{"compound": "fluorinated (111)-oriented slab of bixbyite In2O3 with 3.4 × 10¹⁴ fluorine atoms per cm²", "system": "reaction InCl* + F* + HCl(g) → InCl2* + HF(g) at a top In atom (originally bonded to 3 O and 3 F), 1.78 nm² cell", "method": "HSE06-D3(BJ)//r2SCAN+rVV10", "remark": "not checked against measurements; a state may be metastable", "ΔE of ligand uptake [eV]": -0.52}
{"compound": "clean Ru(0001)", "system": "W atom (bonded to 6 F, and to Ru of the surface) of intact adsorbed WF6, coverage 0.99 per nm²", "method": "RPBE ΔSCF on r2SCAN+rVV10 geometries", "remark": "its lab check passed, but had no case like this; its calibration, in a metal, may not carry over; less sure for a transition metal in a compound", "EB(W 4f7/2) (EF = 0, calibrated to one experimental line) [eV]": 33.90}
{"compound": "reaction Ir(CH2CHCH2)2* + O* → Ir(CH2CHCH2)(CH2CCH2)* + OH* on the Ir(211) surface", "method": "optB88-vdW//rev-vdW-DF2", "remark": "this method puts whole depositions too far uphill", "reaction energy with each species adsorbed separately [eV]": -0.01}
{"compound": "the gas-phase dissociative ionization e⁻ + MoBr2 → MoBr⁺ + Br + 2 e⁻", "method": "r2SCAN-D4//ωB97X-D3(BJ)", "remark": "not checked against measurements", "thermochemical reaction threshold ΔE(0 K) [eV]": 11.60}
{"compound": "In-Ga-Zn oxide (amorphous, 2:2:1 metal atomic ratio)", "system": "O atom (of a hydroxyl; neighbours Ga at 1.89 Å (which has 4 O), Zn at 2.15 Å (5 O); H at 0.967 Å; 0.97 Å from the defect) at interstitial H (charge +1; as a hydroxyl; nearest metals Ga at 2.3 Å, Zn at 2.6 Å, Ga at 2.9 Å, In at 3.1 Å and Ga at 3.2 Å)", "method": "LAK ΔSCF on r2SCAN geometries", "remark": "a learned potential made the glass; includes a lasting rearrangement of the glass; without the cell's charged background, about 0.2 eV higher per unit of positive charge", "EB(O 1s) − ⟨EB(O 1s, defect-free film)⟩ [eV]": 1.87}
{"compound": "adsorbate-free CoSi2(111) slab with a Si–Co–Si surface trilayer", "system": "etch step HCl(g) → Cl (on 1 Si) + H (on 1 Co and 1 Si) (HCl breaking its H-Cl bond), 1.10 nm² cell", "method": "rev-vdW-DF2//r2SCAN+rVV10", "remark": "not checked against measurements", "pre-reaction adsorption energy, negative for a bound state [eV]": -0.21, "reaction energy from the separated reactants to the product [eV]": -1.38}
{"compound": "gaseous Ru(C6H6)(chd)", "system": "name: (benzene)(1,3-cyclohexadiene)ruthenium", "method": "binary-encounter-Bethe (BEB) theory on Hartree-Fock orbitals with an ωB97M-V threshold", "remark": "not checked against measurements; Hartree-Fock's electronic state may differ from DFT's", "8 eV total electron ionisation (EI) cross-section [Å²]": 0.344, "10 eV total electron ionisation (EI) cross-section [Å²]": 1.41, "12 eV total electron ionisation (EI) cross-section [Å²]": 3.13, "15 eV total electron ionisation (EI) cross-section [Å²]": 6.66, "20 eV total electron ionisation (EI) cross-section [Å²]": 13.3, "30 eV total electron ionisation (EI) cross-section [Å²]": 23.2}
{"compound": "cubic Au3 Cd1", "space_group": "Pm-3m", "system": "averaged over orientations, single crystal with fully diffuse surfaces", "method": "r2SCAN + spin-orbit coupling + a Boltzmann size-effect model", "remark": "not checked against measurements; its bulk resistivity comes from a calculation that missed its lab check", "line resistivity at 295 K (5 nm CD, aspect ratio 1) [micro-ohm cm]": 25.4, "line resistivity at 295 K (10 nm CD, aspect ratio 1) [micro-ohm cm]": 16.4, "line resistivity at 295 K (20 nm CD, aspect ratio 1) [micro-ohm cm]": 11.8, "line resistivity at 295 K (50 nm CD, aspect ratio 1) [micro-ohm cm]": 9.18}
{"compound": "hydroxylated monoclinic HfO2(-111), with 2.3 terminal OH and 2.3 bridging OH per nm²", "system": "I atom (in HHfI2O; bonded to Hf) of the adsorbed product of the step O-HfI3* + H2O → O-HfI2(OH)* + HI (earlier: HfI4 binds at O-H and loses I as HI), coverage 0.76 per nm²", "method": "r2SCAN on r2SCAN+rVV10 geometries", "remark": "the product may have lower forms", "ground-state Bader charge of I [e]": -0.59, "q_Bader(I) with the core hole (hole charge included) [e]": 0.13, "ΔN_Bader of the adsorbate (core-hole state minus ground state, overestimates charge transfer)": 0.23}
{"compound": "clean α-Al2O3(0001) surface", "system": "surface Al atom (bonded to 5 O; 0.7 Å below the adsorbate-free surface's top heavy atom) beside intact adsorbed MgCp2, coverage 0.73 per nm²", "method": "HSE06 ΔSCF on r2SCAN+rVV10 geometries", "remark": "its lab check passed, but had no case like this; partly dissociated, with a bond stretched by over 18%", "ΔEB(Al 2p3/2) relative to the substrate line [eV]": -0.14}
{"compound": "tetragonal Si3 W5", "space_group": "I4/mcm", "system": "W monovacancy (V_W), site of multiplicity 4 and symmetry -42m", "method": "RPBE + dilute-defect thermodynamics", "remark": "the same calculation in r2SCAN missed its lab check on diffusion in compounds", "apparent activation energy of defect formation at 300 °C in the perfectly stoichiometric compound [eV]": 0.36, "E_f^eff (300 °C, 0.2 at.% excess Si) [eV]": 0.00, "E_f^eff (300 °C, 0.2 at.% excess W) [eV]": 0.49}
{"compound": "cubic Si", "space_group": "Fd-3m", "system": "Ga substituting for Si at the 90° Shockley partial, Burgers vector 1/6⟨112⟩, line along ⟨110⟩, glide plane (111), core structure: glide set, with the single-period reconstruction, one defect per 15.4 Å of line", "method": "HSE06 on r2SCAN geometries", "remark": "the same calculation in r2SCAN missed its lab check", "binding energy to the dislocation in charge state -1 (positive = attractive) [eV]": 0.39}
{"compound": "the gas-phase ligand exchange BBr3 + Si2H6 → BHBr2 + SiH3SiH2Br", "method": "ωB97M-V//ωB97X-D3(BJ)", "remark": "not checked against measurements", "activation enthalpy ΔH‡ at 298 K for the singlet pathway from isolated reactants [kJ mol⁻¹]": 74.0}
{"compound": "CH2C(ads) → CH2(ads) + C(ads) on mixed-terminated (Hf/N) HfN(100)", "method": "rev-vdW-DF2", "remark": "this method missed its lab check; the program warned about an electronic state; the barrier may be too low, as DFT didn't follow the whole path", "activation energy (Ea) relative to the adsorbed reactant state [eV]": 1.57}
{"compound": "polar o-Hf0.5Zr0.5O2 with 6.25% of the cations replaced by Ce", "system": "(001) film at -3% biaxial strain, one quasi-random Hf15Zr15Ce2O64 cell", "method": "r2SCAN+rVV10", "cell volume normalised by the number of cation sites [Å3]": 32.67, "mean anion polar displacement (fluorite reference) [Å]": 0.300, "σ∥ (mean in-plane stress, tensile positive) [GPa]": -15.1}
{"compound": "low-density amorphous InGaZnO4 (5.53 g/cm³)", "system": "H atom (neighbours Zn at 1.69 Å (which has 3 O), In at 2.21 Å (5 O); nearest O at 2.69 and 2.71 Å) at an O vacancy holding one H (charge 0; as H on metal; the missing O was bonded to 1 In, 1 Ga and 1 Zn; nearest metals Zn at 1.8 Å, In at 2.4 Å, Ga at 2.8 Å, In at 3.2 Å and Zn at 3.4 Å)", "method": "r2SCAN", "remark": "not checked against measurements; a learned potential made the glass; it may ionize in a larger cell; this form is never the stable one in HSE06", "isotropic ¹H HFCC [MHz]": 31.8, "¹H hyperfine coupling tensor principal component (smallest in magnitude) [MHz]": 29.9, "¹H hyperfine coupling tensor principal component (intermediate in magnitude) [MHz]": 30.4, "principal ¹H hyperfine coupling constant of greatest magnitude [MHz]": 35.0}